Zr3N2O3 (Cmc21) by r2SCAN (remark: doubtful) → hole effective mass (harmonic mean over directions) 1.844 m_0
PbTiO4 (Cmmm), +1.2% biaxial strain in the (001) plane by PBEsol → hole effective mass (harmonic mean over directions) 1.791 m_0
trigonal ordered WS1.25Se0.75 (P3m1, trigonal) by PBE+D3(BJ) → hole effective mass (harmonic mean over directions) 0.819 m_0
BiAsO4 (I41/a) by PBE → hole effective mass (harmonic mean over directions) 1.051 m_0
rhombohedral Li2NbVF6 (R3, rhombohedral), applied [0001]–[11-20] shear of +3.38% by PBEsol (remark: doubtful) → hole effective mass (harmonic mean over directions) 2.952 m_0, E_strain 1.397 meV atom⁻¹, shear stress 1.345 GPa
monoclinic SnGe2Si3N8 (Pm, monoclinic), at p = 15 GPa by r2SCAN (remark: doubtful) → hole effective mass (harmonic mean over directions) 1.696 m_0
InGaO3 II, uniaxially strained by +3% along [0001] by PBE → hole effective mass (harmonic mean over directions) 1.746 m_0, E_strain 6.043 meV atom⁻¹, uniaxial stress (tension positive) 5.463 GPa
tetragonal MgSnS2 (P4/nmm, tetragonal), at p = 4 GPa by GLLB-SC → hole effective mass (harmonic mean over directions) 0.862 m_0
wurtzite BeO (P63mc) by revPBE+D3(BJ) → hole effective mass (harmonic mean over directions) 0.906 m_0
zircon-type LuVO4 (I4_1/amd, tetragonal), uniaxially strained by +1.5% along [001] by PBE → hole effective mass (harmonic mean over directions) 5.112 m_0, E_strain 2.100 meV atom⁻¹, uniaxial stress (tension positive) 3.359 GPa
Cd2SSe (R3m), +3.6% shear strain between [11-20] and [0001] by vdW-DF2 (remark: doubtful: the gap is so narrow that the bands may be inverted) → hole effective mass (harmonic mean over directions) 0.127 m_0
monoclinic K2PbSnO3 (C2, monoclinic) by PBE+D3(BJ) → hole effective mass (harmonic mean over directions) 0.239 m_0